tetragonal Li4OS (#123) | PBEsol (remark: doubtful: the cell and its end members may not have kept one structure) | enthalpy of mixing ΔH_mix from the Fm-3m end members Li2S and Li2O 122.5 meV/atom
Li8SO3 (Pm-3m) | r²SCAN (remark: doubtful: it includes the strain energy of another functional's geometry) | enthalpy of mixing ΔH_mix from the Fm-3m end members Li2S and Li2O 121.6 meV/atom